First-principles data

- Sn2GePb [P3m1], -3% strain along [0001], no Poisson relaxation: GGA-PBEsol average nearest-neighbor distance ⟨dNN⟩ 2.716 Å, shortest Pb–neighbor distance in the first coordination shell 2.688 Å, longest Pb bond length in the first coordination shell 2.806 Å
- MgZnSn2O6 [R3], constrained to the MgZnGe2O6 lattice: GGA-PBEsol average nearest-neighbor distance ⟨dNN⟩ 1.935 Å, ⟨d⟩ from the Sn site to its 6 NNs 2.020 Å
- MoRe [R-3m], constrained to the MoMn lattice: GGA-PBE average nearest-neighbor distance ⟨dNN⟩ 2.647 Å, ⟨d⟩ from the Re site to its 12 NNs 2.710 Å
- TiSe2, 2D slab, ε_biax = +2.4% in plane: GGA-PBEsol average nearest-neighbor distance ⟨dNN⟩ 2.548 Å, z_max − z_min of the atomic positions 3.036 Å, shortest Ti–neighbor distance in the first coordination shell 2.548 Å, longest Ti bond length in the first coordination shell 2.548 Å
- In2CuSn [Fm-3m], constrained to the Ag2CuSn lattice: GGA-PBEsol average nearest-neighbor distance ⟨dNN⟩ 2.805 Å, ⟨d⟩ from the In site to its 8 NNs 2.805 Å
- Ba2SnPbO6 [Fm-3m], biaxially strained by +1.6% in the (110) plane, cell otherwise fixed: GGA-PBEsol average nearest-neighbor distance ⟨dNN⟩ 2.262 Å, shortest O–neighbor distance in the first coordination shell 2.069 Å, longest O bond length in the first coordination shell 2.185 Å
- YAl3B2N6 [P3m1], constrained to the InAl3B2N6 lattice: GGA-PBE average nearest-neighbor distance ⟨dNN⟩ 1.756 Å, ⟨d⟩ from the Y site to its 4 NNs 2.130 Å
- Mo4S5SeTe2 [Cm], +1.5% biaxial strain in the (100) plane, other dimensions held: rev-vdW-DF2 average nearest-neighbor distance ⟨dNN⟩ 2.482 Å, shortest Mo–neighbor distance in the first coordination shell 2.397 Å, longest Mo bond length in the first coordination shell 2.731 Å
- TiGeO4 [Pmmm], +2% strain along [100], no Poisson relaxation: GGA-PBE average nearest-neighbor distance ⟨dNN⟩ 1.949 Å, shortest Ge–neighbor distance in the first coordination shell 1.935 Å, longest Ge bond length in the first coordination shell 1.993 Å
- HfRe [P-6m2], constrained to the HfMn lattice: GGA-PBE average nearest-neighbor distance ⟨dNN⟩ 2.835 Å, ⟨d⟩ from the Re site to its 12 NNs 2.943 Å
- HfSSe, 2D slab, uniaxial ε = +0.8% along the shortest lattice translation: GGA-PBEsol average nearest-neighbor distance ⟨dNN⟩ 2.567 Å, z_max − z_min of the atomic positions 2.999 Å, shortest Hf–neighbor distance in the first coordination shell 2.522 Å, longest Hf bond length in the first coordination shell 2.663 Å, lateral strain ε_lat (in-plane) -0.160 %
- NbCrMo [P3m1], constrained to the NbWMo lattice: GGA-PBEsol average nearest-neighbor distance ⟨dNN⟩ 2.744 Å, ⟨d⟩ from the Cr site to its 8 NNs 2.751 Å
- KTlCl2 [P-3m1], constrained to the KTlBr2 lattice: GGA-PBEsol average nearest-neighbor distance ⟨dNN⟩ 3.280 Å, ⟨d⟩ from the Cl site to its 6 NNs 3.287 Å
- MnFe2Ni9 [P-3m1], biaxially strained by +3% in the (0001) plane, cell otherwise fixed: GGA-PBEsol average nearest-neighbor distance ⟨dNN⟩ 2.486 Å, shortest Ni–neighbor distance in the first coordination shell 2.479 Å, longest Ni bond length in the first coordination shell 2.565 Å
- CuGaOSe [P3m1], constrained to the CuGaOTe lattice: GGA-PBEsol average nearest-neighbor distance ⟨dNN⟩ 2.213 Å, ⟨d⟩ from the Se site to its 4 NNs 2.438 Å
- Ba2TiSnO6 [Fm-3m], +2.25% biaxial strain in the (110) plane, other dimensions held: GGA-PBE average nearest-neighbor distance ⟨dNN⟩ 2.209 Å, shortest Ti–neighbor distance in the first coordination shell 2.016 Å, longest Ti bond length in the first coordination shell 2.043 Å